At the RPBE//r²SCAN+rVV10 level, the ligand transfer O* + BF3 → O-BF2* + F*, which hands F to a top Zr atom (originally bonded to 6 O) on pristine monoclinic ZrO2(-111) (cell area 1.33 nm²) (remark: not checked against measurements; the ligand ends on another atom) shows a reaction energy from the separated reactants to the product of -1.09 eV and a reaction energy from the separated reactants to the product, at the best site found of -0.69 eV.
At the r²SCAN+rVV10//rev-vdW-DF2 level, the reaction Al(N(CH3)2)2Br* → Al(N(CH3)2)Br* + N(CH3)2* on Al-terminated D023-ZrAl3(110) (remark: this method puts whole depositions too far uphill) shows a reaction energy relative to isolated adsorbed species, without coadsorbate interactions of -0.33 eV.
According to optB88-vdW//rev-vdW-DF2, the reaction SiH3Cl* → SiH2Cl* + H* on Si-terminated TaSi2(10-12) precovered with 3.9 N(CH3)2 per nm² (1.53 nm² cell) (remark: not checked against measurements; a pose with a barely broken bond is lower; an adsorbed state may be short-lived; the surface itself rearranges; the layer rearranges into a higher form than its reference, and a lower one may exist) has a reaction energy relative to isolated adsorbed species, without coadsorbate interactions of -0.31 eV.
At the r²SCAN+rVV10 level, the etch step (*Si)CH3 + *Si-H → *Si-*Si + CH4(g) (CH4 leaving, with a neighbour's H; once the site has reacted with 2 H2) on 4H-SiC(000-1), with one H on each top C atom (0.98 nm² cell) (remark: not checked against measurements; may include the relief of strain in an etched pit; on the hexagonally stacked one of this polytype's two terraces; other bonds change too) shows a ΔE (adsorbed products, before desorption) of -0.88 eV.
According to r²SCAN+rVV10, the reaction SiCl3* → SiCl2* + Cl* (decomposition of an adsorbed fragment; the group's Cl moves to a surface Ge atom that is bonded to its site, and its Si atom bonds to a surface Ge atom that is bonded to its site) at neighbouring atoms of two dimers in one row (Ge-SiCl3 and Ge-Cl) on otherwise clean Ge(001)-2×1 (2.56 nm² cell) (remark: not checked against measurements; a state with two lone dangling bonds may have a lower, spin-polarized form) has a Δ_rE of 0.40 eV.
According to r²SCAN+rVV10, the reaction SiH2(g) + H* → SiH3* (insertion in a surface bond) at a surface In atom on H-covered InN(0001) surface (3/4 ML H, 1.30 nm² supercell) (remark: not checked against measurements; a structure isn't fully relaxed; the path's product lies well above the lowest) has a reaction energy relative to the separated reactants of -2.17 eV.
At the r²SCAN+rVV10//rev-vdW-DF2 level, Rh(CH2CHCH2)3* → Rh(CH2CHCH2)2* + CH2CHCH2* on Rh(111) precovered with 3.8 I atoms/nm² (A = 1.57 nm²) (remark: this method puts whole depositions too far uphill; the slab's lower magnetic state isn't used) shows a reaction energy relative to isolated adsorbed species, without coadsorbate interactions of -2.10 eV.
According to rev-vdW-DF2//r²SCAN+rVV10, the reaction SiCl3* → SiCl2* + Cl* (further dissociation; following Si2Cl6 → SiCl3* + SiCl3*; the grafted Si is bonded to one O of the surface; SiCl3 = trichlorosilyl) on clean (101) facet of anatase TiO2 (surface supercell of 1.16 nm²) (remark: not checked against measurements; other bonds change too; the initial surface has a lower form) has a Δ_rE of -1.92 eV.